| crystal | system | method | remark | harmonic free energy of adsorption at 10 Pa (200 °C) [eV] | harmonic free energy of adsorption at 10 Pa (300 °C) [eV] | harmonic free energy of adsorption at 10 Pa (400 °C) [eV] |
|---|---|---|---|---|---|---|
| CH2CO adsorbed on Mo(110) | - | rev-vdW-DF2 | this method missed its lab check on binding energies | -1.47 | -1.19 | -0.92 |
| CH₃CCC(CH₃)O* on mixed Ru/Si-terminated RuSi(110) (CsCl structure) | - | RPBE//rev-vdW-DF2 | the same calculation in rev-vdW-DF2 missed its lab check on binding energies | 0.50 | 0.83 | 1.15 |
| H₂ on the (10-11) surface of ruthenium | - | r2SCAN+rVV10//rev-vdW-DF2 | the same calculation in rev-vdW-DF2 missed its lab check on binding energies; some starts fell apart, so it may be short-lived | 0.25 | 0.44 | 0.63 |
| Al(CH₃CH(CH₂)CH₃)2(acac) adsorbed on the Al/Co-terminated CoAl(110) surface | acac: acetylacetonate | rev-vdW-DF2 | this method missed its lab check on binding energies | -0.39 | -0.03 | 0.33 |
| CH3Cl adsorbed on Al/Rh-terminated RhAl(110) | - | rev-vdW-DF2 | this method missed its lab check on binding energies | 0.61 | 0.83 | 1.04 |
| MoF₃ adsorbed on tetragonal MoSi₂(110) with mixed Mo/Si termination | - | RPBE//rev-vdW-DF2 | the same calculation in rev-vdW-DF2 missed its lab check on binding energies | -1.38 | -1.10 | -0.83 |
| SiClF₃ on the Si-terminated (111) surface of NiSi₂ | - | rev-vdW-DF2 | this method missed its lab check on binding energies | 0.90 | 1.13 | 1.35 |
| SiH3I adsorbed on Si-terminated TiSi(210) (axes b < c < a) | - | r2SCAN+rVV10//rev-vdW-DF2 | the same calculation in rev-vdW-DF2 missed its lab check on binding energies | -0.55 | -0.29 | -0.03 |